{"compound": "CsCl-type cesium iodide", "system": "(110)-oriented surface, 15.9 Å thick film", "measured": "CsI (Pm-3m): ionisation energy 6.45 eV (photoelectric threshold)", "method": "DFT (PBEsol)", "ionization potential (IP) [eV]": 4.96}
{"compound": "ordered Ga0.5Al0.5Sb", "space_group": "Cm", "method": "DFT-LDA", "density of states within about 0.2 eV of the Fermi energy [states/eV per atom]": 0.406, "mean magnitude of the group velocity on the Fermi surface [10⁵ m/s]": 8.931}
{"compound": "SnGe3Si2N8", "space_group": "Pm", "system": "neutral Si interstitial, 28-atom cell, from the pure elements", "method": "DFT-LDA", "remark": "doubtful", "formation energy [eV]": 2.82}
{"compound": "ordered AlP0.8As0.2", "space_group": "R3m", "system": "neutral vacancy on the aluminum sublattice (site 3 of 5), 70 atoms per supercell, pure elements as reference", "method": "MACE-MPA-0+D3(BJ) (machine-learned potential)", "formation energy [eV]": 3.61}
{"compound": "CoRh", "space_group": "Amm2", "system": "(010)-oriented surface, 7.4 Å thick film", "method": "DFT (r2SCAN)", "remark": "doubtful: it includes the strain energy of another functional's geometry", "surface energy σ [J/m²]": 2.30}
{"compound": "Al3NO3", "space_group": "R-3m", "system": "carbon substitutional on nitrogen, 1 out of 4", "method": "DFT (PBEsol)", "remark": "doubtful", "total spin moment m_s of the cell [μB]": 0.998}
{"compound": "Al2AsBi", "space_group": "R3m", "system": "(11-20)-oriented surface, 4.2 Å thick film", "method": "DFT (r2SCAN)", "calculated E_gap [eV]": 1.77}
{"compound": "ZrHfSi2O8", "space_group": "I-4m2", "system": "iron substitutional on silicon (site 2 of 2), 1 out of 6", "method": "WC", "remark": "doubtful", "total spin moment m_s of the cell [μB]": 4, "max. atomic spin moment m_s [μB]": 2.995}